Simulation summary

Ge, In substitutional neighboring an In substitutional, at the measured lattice, charge 0, atom: Ge with 3 Ge at 2.43 to 2.46 Å and 1 In at 2.54 Å, 2.5 Å from the defect by PBEsol ΔSCF on r²SCAN geometries (remark: such values missed their lab check; one k-point can split like atoms by about 0.3 eV) → binding-energy shift of the Ge 2p photoemission peak from its position in the defect-free material -0.33 eV
HfO2 on Ge(001), Ge atom (bonded to 1 F at 1.82 Å and 3 Ge at 2.42 to 2.58 Å; bonded to the added F; 0.8 Å into the Ge from the interface) at a Ge dangling bond (backed by three Ge) with added F (charge 0; at the interface) in a stack by r²SCAN ΔSCF on HSE06 geometries (remark: atoms' shifts narrowly missed their lab check; one small model of the interface) → ΔEB(Ge 2p) referenced to the mean EB inside the Ge without the defect 0.75 eV
rutile GeO2, Sb atom occupying a Ge lattice site neighboring an O vacancy, charge +1, atom: Ge with 5 O at 1.80 to 1.90 Å, 2.1 Å from the defect by r²SCAN ΔSCF (remark: such values missed their lab check) → binding-energy shift of the Ge 2p photoemission peak from its position in the defect-free material 0.30 eV, initial-state contribution to the Ge 2p core-level shift relative to the perfect crystal 0.64 eV, screening contribution to the Ge 2p binding-energy shift with respect to the pristine crystal -0.34 eV
GeO2-covered Ge(001), Ge atom (bonded to 4 O at 1.72 to 1.89 Å; 2.3 Å from the defect's centre; 2.2 Å into the amorphous GeO2 from the interface) at interstitial H (charge +1; 0.1 Å into the amorphous GeO2 from the interface) in a stack by HSE06 ΔSCF (remark: atoms' shifts narrowly missed their lab check; one small model of the interface) → ΔBE (Ge 2p, same atom, with defect minus without) 0.97 eV